Calculations on W2AgTe4 (P3m1, no. 156) (lattice fixed to that of Nb2AgTe4) with rev-vdW-DF2 yield a density of electronic states g(E) within roughly 0.2 eV on either side of the Fermi level of 0.485 states/eV per atom. Calculations on HfFe4Pt (F-43m) (spins tetrahedral) with WC yield a density of electronic states g(E) within roughly 0.2 eV on either side of the Fermi level of 1.531 states/eV per atom, a largest single-site spin moment (m_max) of 1.694 μB and a ΔE vs. the FM-start solution of 204.8 meV per Fe atom. With DFT-PBEsol, we obtain for ScMnAu2 (P4/mmm, no. 123) (lattice fixed to that of ScMnPt2) a density of electronic states g(E) within roughly 0.2 eV on either side of the Fermi level of 0.835 states/eV per atom, a mean magnitude of the group velocity on the Fermi surface of 3.849 10⁵ m/s, a DOS spin polarization near EF of -69.61 %, a largest single-site spin moment (m_max) of 2.810 μB and an orbital contribution to the magnetic moment of the most magnetic element of 0.030 μB. With DFT-HSE06, we obtain for NiCu2 (Cmcm) a density of electronic states g(E) within roughly 0.2 eV on either side of the Fermi level of 0.242 states/eV per atom, a Voigt–Reuss–Hill shear modulus of 60.57 GPa, a polycrystalline Young's modulus (Hill) of 160.6 GPa, an isotropic Poisson ratio (VRH) of 0.326, a polycrystalline longitudinal sound velocity of 5.095 km s⁻¹ and a shear sound speed (polycrystalline) of 2.591 km s⁻¹. Calculations on As2Se5 (C2/m) with rev-vdW-DF2 yield a density of electronic states g(E) within roughly 0.2 eV on either side of the Fermi level of 0.066 states/eV per atom. Calculations on NbTaCo3Ir (R3m, no. 160) with DFT (LDA) yield a density of electronic states g(E) within roughly 0.2 eV on either side of the Fermi level of 1.513 states/eV per atom and a largest single-site spin moment (m_max) of 0.000 μB. Calculations on Cu6AuSn (P-6m2) with DFT-PBEsol yield a density of electronic states g(E) within roughly 0.2 eV on either side of the Fermi level of 0.331 states/eV per atom, a Voigt–Reuss–Hill shear modulus of 38.33 GPa, a polycrystalline Young's modulus (Hill) of 106.0 GPa, a second-order elastic constant C11 of 203.9 GPa, a second-order elastic constant C12 of 138.8 GPa and a second-order elastic constant C13 of 108.0 GPa. Calculations on Ca2PtNi3P4 (P-4m2, no. 115) with DFT (LDA) yield a density of electronic states g(E) within roughly 0.2 eV on either side of the Fermi level of 0.519 states/eV per atom. Calculations on MnCo (Pm-3m, no. 221) with r2SCAN+SOC yield a density of electronic states g(E) within roughly 0.2 eV on either side of the Fermi level of 0.732 states/eV per atom, a largest single-site spin moment (m_max) of 3.032 μB and a max. abs. orbital moment on a single atom of 0.024 μB. Calculations on Zr2Te (Cmcm, no. 63) (-3% isotropic strain within the (010) plane) with rev-vdW-DF2 yield a density of electronic states g(E) within roughly 0.2 eV on either side of the Fermi level of 0.691 states/eV per atom. With r2SCAN+rVV10, we obtain for Cd4ZnGaN2 (P-6m2) (on the lattice of Co4ZnGaN2) a density of electronic states g(E) within roughly 0.2 eV on either side of the Fermi level of 0.390 states/eV per atom. With BLYP, we obtain for WC (P63/mmc) a density of electronic states g(E) within roughly 0.2 eV on either side of the Fermi level of 0.319 states/eV per atom and an energy relative to the WC-type phase of 199.8 meV per atom.